Calculated properties

W on Hf's site next to a vacancy of O in HfZrO4 [Pc] (polar orthorhombic phase, Hf and Zr in alternate (001) planes, charge +3, spin 1/2, on the O site with 2 Hf and 2 Zr at a mean 2.19 Å, about C1 symmetry, nucleus: Zr with 7 O at 2.03 to 2.32 Å, 3.4 Å from the atom with the most spin) was studied in r²SCAN on HSE06 geometries (remark: hardly checked against measurements for such a metal; the isotropic part is numerically unsure by about 3 MHz; the isotropic part lacks core polarization; in a test radical the isotropic part was over 25% off the all-electron value), where its isotropic ⁹¹Zr hyperfine coupling a equals -22.8 MHz.
A magnesium atom occupying a zirconium lattice site next to a chlorine atom occupying an oxygen lattice site in monoclinic ZrO$_2$ (charge -2, spin 1/2, on the O site with 3 Zr at a mean 2.09 Å, about C1 symmetry, nucleus: Zr with 7 O at 2.05 to 2.29 Å, 3.29 Å from the atom with the most spin) was studied in r²SCAN on HSE06 geometries (remark: hardly checked against measurements for such a metal; much of the isotropic part may be the PAW potential's error; the isotropic part is numerically unsure by about 3 MHz; the orbital term is left out, and may be large; the isotropic part lacks core polarization; in a test radical the isotropic part was over 25% off the all-electron value), where its isotropic ⁹¹Zr hyperfine coupling a equals 8.25 MHz.